Computed values

According to DFT-r2SCAN, SnSi9 (R3m) (remark: doubtful: the gap is so narrow that the bands may be crossed or inverted) has a calculated band gap of 0.1 eV.

According to HSE06@PBE, Ca2 Li2 Mg2 O5 (P-3m1, no. 164) has a calculated band gap of 6.0 eV.

At the DFT-r2SCAN level, Ge3 Mg1 O7 (C2, no. 5) shows a calculated band gap of 3.6 eV.

According to DFT-PBEsol, Cd2 S2 Se1 Zn1 (I-4m2, no. 119) (biaxial ε<sub>∥</sub> = +1%, (001) plane) has a calculated band gap of 1.0 eV.

At the DFT-HSE06 level, ordered Sc<sub>0.5</sub>Ga<sub>0.5</sub>N (P4/mmm, no. 123) (-2.4% uniaxial deformation along [100]) shows a calculated band gap of 0.5 eV.

In experiments on unstrained HfB2 (P6/mmm), the band gap is 0 eV (a metal, no gap). According to LDA (VWN), AlB2-type HfB2 (P6/mmm) (+0.8% uniaxial strain along [0001]) has a calculated band gap of 0.0 eV.

At the DFT-PBE level, cubic PbTiO3 (Pm-3m) (started as Pmmm) shows a calculated band gap of 1.6 eV.

At the DFT-PBE level, Hf1 O8 Si2 Zr1 (P2, no. 3) (lattice parameters set to HfTiSi<sub>2</sub>O<sub>8</sub> values) shows a calculated band gap of 3.7 eV.

According to GW (G₀W₀@PBE), In1 N3 Sc1 Y1 (P3m1, no. 156) (biaxial ε<sub>∥</sub> = +3%, (0001) plane) has a calculated band gap of 2.1 eV.

According to AM05, Be2Zn2STe3 (Cm) (+3% biaxial strain in the (001) plane) has a calculated band gap of 1.3 eV.

According to WC, Se3 Y4 (R-3m, no. 166) has a calculated band gap of 0.0 eV.

Measurements on unstrained TiO2 (rutile, P42/mnm) find a band gap of 3.1 eV. At the DFT-HSE06 level, rutile TiO<sub>2</sub> (P4<sub>2</sub>/mnm, no. 136) (+1% uniaxial deformation along [001]) shows a calculated band gap of 3.3 eV.